## added oxygen atom in amorphous Cu50Ta50, mean across supercells
r2SCAN results
remark: not checked against measurements; the glass itself settled at a site, which makes this unsure; a most stable site has a host atom moved to another place, and a lower one may have been missed; a learned potential made the glass
zero-point correction to the solution energy at the most stable site (from triplet O2 gas): 0.03 eV
zero-point correction to the activation energy of diffusion: -0.02 eV